{"compound": "γ-CuTi-type ZrAg(1 1 0) surface", "system": "7.3 Å film", "method": "GGA-PBEsol", "work function φ [eV]": 4.14}
{"compound": "WHfO4(0 1 0) surface", "space_group": "Pmmm", "system": "10.3 Å film", "method": "r²SCAN", "work function φ [eV]": 5.62}
{"compound": "PdTeSe(11-20) surface", "space_group": "P3m1", "system": "7.9 Å film", "method": "LDA", "work function φ [eV]": 4.83}
{"compound": "Cu3Al(0 1 0) surface", "space_group": "P21/m", "system": "4.0 Å film", "method": "r²SCAN", "work function φ [eV]": 4.47}
{"compound": "LuZrAu4", "space_group": "C2/m", "system": "(100) surface, 4.4 Å film", "method": "r²SCAN", "work function φ [eV]": 4.70}
{"compound": "TaSiC2(11-20) surface", "space_group": "R3m", "system": "9.6 Å film", "method": "rev-vdW-DF2", "work function φ [eV]": 4.28}
{"compound": "monoclinic cobalt monogermanide(1 0 0) surface", "space_group": "C2/m", "system": "17.1 Å film", "method": "GGA-PBE", "work function φ [eV]": 4.46}
{"compound": "iridium oxide", "system": "(100) film, about 9 Å thick, with Se for the outermost O", "method": "r²SCAN+SOC", "work function φ [eV]": 5.18}